DFT results

r²SCAN molecular dynamics predicts that the recoil ejection of N from the surface of clean Mo(110) surface after addition of 10.7 N/nm² (individual trajectory of nitrogen recoiling perpendicularly outward from 0.33 Å below the slab's highest atom, initial kinetic energy 10.2 eV, 3 N–Mo bonds to the surface, 0 K, 0.84 nm² cell) has a mag. moment on the N (atomic spheres, 47.65 fs) of 1.71 μB and a mag. moment on the N (atomic spheres, 61.56 fs) of 1.84 μB.
r²SCAN molecular dynamics gives the recoil ejection of N from the surface of clean Cu(111) surface after addition of 1.5 N/nm² (3.786 eV primary knock-on atom N in the topmost position, 3 N–Cu bonds to the slab, directed along the normal toward vacuum, 0.66 nm² cell, 0 K, one simulation) a mag. moment on the N (atomic spheres, 7.93 fs) of 0.68 μB, a mag. moment on the N (atomic spheres, 18.96 fs) of 1.42 μB, a mag. moment on the N (atomic spheres, 34.93 fs) of 1.72 μB, a mag. moment on the N (atomic spheres, 54.58 fs) of 1.84 μB and a mag. moment on the N (atomic spheres, 82.65 fs) of 1.90 μB.